Simulation summary

o-HfO2 (Pca21), Mg–H defect pair (Mg(Hf)–H(i)), charge 0, spin 1/2, about C1 symmetry, nucleus: Hf with 7 O at 2.02 to 2.24 Å, 2.24 Å from the atom with the most spin; PBEsol on HSE06 geometries (remark: this charge is never the stable one; the electron may be partly the host's own); spin-up minus spin-down electron count in the atom's Voronoi cell -0.008 electrons